Simulation summary

formula & case & functional & remark & C_Q (e²qQ/h) of ¹⁷O [MHz] & η (EFG) \\
\hline
amorphous In-Zn-O with In:Zn = 1:1 & O atom (bonded to 3 In at 2.03 to 2.17 Å), defect-free, melt-quenched sample 1 & r2SCAN & such values missed their lab check; a learned potential made the glass & 6.13 & 0.18 \\